MoNbW8 in #2, (001)-plane biaxial strain: -4.5%, cell clamped out of plane / AM05 (remark: doubtful) / electronic density of states near the Fermi level (within about 0.2 eV): 0.443 states/eV per atom
Al3MoSc4 in #139 / PBEsol / electronic density of states near the Fermi level (within about 0.2 eV): 0.504 states/eV per atom / Hill shear modulus: 53.61 GPa / E_Hill: 135.0 GPa / elastic constant C11: 190.7 GPa / elastic constant C12: 14.95 GPa / elastic constant C13: 74.23 GPa